DFT results

Compound  Symmetry  System  Method  Result
beta-MoSi2  P6222  interstitial Li  DFT-HSE06  r_min(Li–Si), charge state q = +1 1.99 Å
zinc blende Ge0.5Si0.5  -  lithium-for-germanium substitution  DD-RSH-CAM  r_min(Li–Si), charge state q = +1 2.40 Å; lithium displacement from the lattice site in the +1 charge state 0.91 Å; r_min(Li–Ge), charge state q = -1 2.52 Å; lithium displacement from the lattice site in the -1 charge state 2.24 Å; r_min(Li–Ge), charge state q = -2 2.53 Å; lithium displacement from the lattice site in the -2 charge state 2.22 Å
GeSi3  P-4m2  Li on Ge's site, an ordered alloy  DD-RSH-CAM  r_min(Li–Si), charge state q = -2 2.34 Å; lithium displacement from the lattice site in the -2 charge state 0.04 Å